tetragonal Pt₁₂ZnAl₃ intermetallic (P4/mmm, no. 123) by TPSS → density of states within about 0.4 eV of the Fermi level 0.657 states/eV per atom
tetragonal potassium bismuth lead oxide KBiPb₂O₆ (I-42m, no. 121) by r2SCAN+rVV10 → volume 14.5 Å³/atom
Nb (Im-3m), +1% biaxial strain in the (001) plane by GGA-PBE → density of states within about 0.2 eV of the Fermi level 1.569 states/eV per atom, mean Fermi velocity 5.396 10⁵ m/s, energy relative to the unstrained cell 2.376 meV/atom, mean in-plane stress, positive in tension 2.192 GPa
half-Heusler TiPtSn by GGA-PBE → lowest optical phonon at the zone centre (negative if imaginary) 175.3 cm⁻¹, mean electronic relative permittivity 20.70, long-wavelength refractive index (mean over directions) 4.550, birefringence (extraordinary less ordinary index) 0.000